Computed values

crystal, symmetry, system, theory, result
TaWSSe3, "P3m1, No. 156", +0.75% equibiaxial strain in (0001), revPBE, electronic DOS in a window of about ±0.2 eV centered on the Fermi energy 0.441 states/eV per atom
Mo2RuCo, "P4/mmm, No. 123", constrained to the Ta2RuCo lattice, PBEsol, electronic DOS in a window of about ±0.2 eV centered on the Fermi energy 1.770 states/eV per atom; mean Fermi velocity ⟨vF⟩ 2.459 10⁵ m/s; spin polarisation in the vicinity of the Fermi level -14.24 %; maximum spin magnetic moment on a single atom 1.493 μ_B